First-principles data

When F6Hg3S2V (space group C2/m) (evaluated at temperature T = 300 K) is calculated with r2SCAN+U+rVV10, the median velocity of phonons carrying heat along the best-conducting direction is 1.3 km/s and the median τ of heat-carrying phonons along the κ_max direction is 8.6 ps.
When FeScSi (space group Pnma) is calculated with r²SCAN, the √⟨u_a²⟩ of Si at 298 K is 0.071 angstrom, the rms displacement of Si along the b axis at 298 K is 0.070 angstrom and the rms displacement of Si along c at 298 K is 0.080 angstrom.
When PbB4O7 (space group Pmn21) is calculated with r²SCAN, the vib. free energy (50 K) is 117 meV/atom, the vib. free energy (100 K) is 116 meV/atom, the vib. free energy (200 K) is 111 meV/atom, the vib. free energy (298 K) is 102 meV/atom, the vib. free energy (600 K) is 48 meV/atom and the vib. free energy (1000 K) is -72 meV/atom.
We ran r²SCAN on Zn2GeO4 (space group P4122) and found that its rms displacement of Zn along c at 298 K is 0.076 angstrom, its rms vibrational amplitude of zinc in a direction perpendicular to c at 298 K is 0.073 angstrom, its rms displacement of Ge along c at 298 K is 0.058 angstrom, its rms vibrational amplitude of germanium in a direction perpendicular to c at 298 K is 0.058 angstrom, its rms displacement of O along c at 298 K is 0.071 angstrom and its rms vibrational amplitude of oxygen in a direction perpendicular to c at 298 K is 0.069 angstrom.
When chalcopyrite MgP2Sn is calculated with r²SCAN (remark: signs depend on the cell's orientation), the piezoelectric constant d14 is 2.8 pC/N and the piezoelectric constant d36 is 3.3 pC/N.
We ran HSE06+SOC on holes in AgAlTeSe (space group I212121) and found that its Seebeck coefficient (1e+18 cm⁻³ doping, 300 K) is 461 uV/K, its Seebeck coefficient (1e+19 cm⁻³ doping, 300 K) is 278 uV/K, its Seebeck coefficient (1e+20 cm⁻³ doping, 300 K) is 148 uV/K and its Seebeck coefficient (1e+21 cm⁻³ doping, 300 K) is 78 uV/K.
When OsSbSe (space group P21/c) is calculated with r2SCAN+SOC (remark: The undoped crystal's own electrons and holes change the coefficient by 10 μV/K or more up to 10¹⁸ per cm³ at 900 K, and the second set's often at heavier doping and lower temperature too. Those values hang on the gap, and on giving electrons and holes the same relaxation time. r2SCAN usually makes a gap too narrow. HSE06 gives these bands a gap of 1.63 eV), the intrinsic σ/τ along the most conductive axis at 600 K is 0.00029 ×10¹⁸ per Ω m s, the intrinsic σ/τ along the most conductive axis at 900 K is 0.021 ×10¹⁸ per Ω m s, the undoped electrical conductivity over relaxation time along the second principal axis at 600 K is 0.00026 ×10¹⁸ per Ω m s, the undoped electrical conductivity over relaxation time along the second principal axis at 900 K is 0.018 ×10¹⁸ per Ω m s, the undoped conductivity-to-relaxation-time ratio in the third most conductive principal direction at 600 K is 0.00015 ×10¹⁸ per Ω m s and the undoped conductivity-to-relaxation-time ratio in the third most conductive principal direction at 900 K is 0.010 ×10¹⁸ per Ω m s.
We ran HSE06+SOC on ordered W0.5Mo0.5S2 (space group Cmm2) and found that its intrinsic σ/τ at 900 K is 0.00087 ×10¹⁸ per Ω m s.
When conduction electrons in bowieite (rhodium(III) sulfide) is calculated with r2SCAN+SOC (remark: The undoped crystal's own electrons and holes change the coefficient by 10 μV/K or more up to 10¹⁹ per cm³ at 600 K and up to 10²⁰ at 900 K, and the second set's often at heavier doping and lower temperature too. Those values, of which some even have their sign reversed, hang on the gap, and on giving electrons and holes the same relaxation time. r2SCAN usually makes a gap too narrow. HSE06 gives these bands a gap of 1.15 eV), the max. power factor/τ (T = 300 K) is 20 ×10¹⁰ W/(m K² s), the max. power factor/τ (T = 600 K) is 48 ×10¹⁰ W/(m K² s) and the max. power factor/τ (T = 900 K) is 67 ×10¹⁰ W/(m K² s).
When Ba3O9TiWZn (space group P63mc) is calculated with r²SCAN (remark: signs depend on the cell's orientation), the linear electro-optic coefficient r33 is 1.94 pm/V, the linear electro-optic coefficient r51 is -0.41 pm/V and the linear electro-optic coefficient r13 is -0.13 pm/V.
We ran r²SCAN on B2Ba2CdO6 (space group C2/m) and found that its cell volume per atom is 13.6 A^3/atom.
When Al2Li3 (space group R-3m) is calculated with r²SCAN, the phonon energy at which the cumulative resistivity at 77 K reaches 50% of its total is 18 meV.
We ran r²SCAN on brownmillerite In2O5Sr2 (remark: without LO-TO splitting) and found that its highest Γ-point phonon frequency is 688 cm-1.
We ran r2SCAN+U on CoO6Pt3 (space group Cmmm) and found that its √⟨u_a²⟩ of Co at 298 K is 0.100 angstrom, its rms displacement of Co along the b axis at 298 K is 0.074 angstrom, its rms displacement of Co along c at 298 K is 0.066 angstrom, its √⟨u_a²⟩ of Pt at 298 K is 0.048 angstrom, its rms displacement of Pt along the b axis at 298 K is 0.049 angstrom and its rms displacement of Pt along c at 298 K is 0.052 angstrom.
We ran r2SCAN+rVV10 on As2Sr2Zn (space group Cmc21) (evaluated at temperature T = 600 K) and found that its κL,a is 1.2 W/m·K, its κL,b is 0.56 W/m·K and its κ_lat (c axis) is 0.84 W/m·K.
We ran r²SCAN on Cs2Al2Si3O10 (space group Fdd2) and found that its n (E ∥ a) is 1.542, its n (E ∥ b) is 1.543 and its refractive index nc (E ∥ c) is 1.560.